Calculated properties

We ran PBE on Cd2ZnTe3 (I-4m2) (-1% biaxial strain in the (001) plane) and found that its energy relative to the unstrained cell is 1.053 meV/atom and its mean in-plane stress, positive in tension is -0.460 GPa. We ran PBEsol on Ge3Si (R-3m) (+3% biaxial strain in the (0001) plane) and found that its energy relative to the unstrained cell is 20.01 meV/atom and its mean in-plane stress, positive in tension is 4.670 GPa. When the hafnium vanadium sulfide HfVS4 (P-3m1, no. 164) (biaxially strained by +2% in the (0001) plane, cell otherwise fixed) is calculated with PBE+D3(BJ) (remark: doubtful), the energy relative to the unstrained cell is 7.736 meV/atom. We ran PBE+D3(BJ) on PbGeP2 (P3m1) (-1.2% biaxial strain in the (0001) plane) and found that its energy relative to the unstrained cell is 2.820 meV/atom and its mean in-plane stress, positive in tension is -1.405 GPa. We ran LAK on a 2D sheet of MoW3S2Se6 (under an in-plane biaxial strain of +3%) and found that its energy relative to the unstrained cell is 25.69 meV/atom and its mean in-plane stress, positive in tension is 4.137 N/m. We ran GFN1-xTB (tight binding) on δ′-Ti2N (-3% equibiaxial strain in (001)) and found that its energy relative to the unstrained cell is 16.66 meV/atom and its mean in-plane stress, positive in tension is -8.094 GPa. We ran MACE-MPA-0 (machine-learned potential) on the lead cadmium tin sulfide Pb3CdSn2S6 (Cmmm, no. 65) (-1.5% equibiaxial strain in (100)) and found that its energy relative to the unstrained cell is 4.574 meV/atom and its mean in-plane stress, positive in tension is -2.013 GPa. When Na2Ge2Se5 (Cmcm, no. 63) (uniaxial [010] strain of -2.4%) is calculated with MACE-MPA-0 (machine-learned potential), the energy relative to the unstrained cell is 0.633 meV/atom and the uniaxial stress, positive in tension is -0.299 GPa.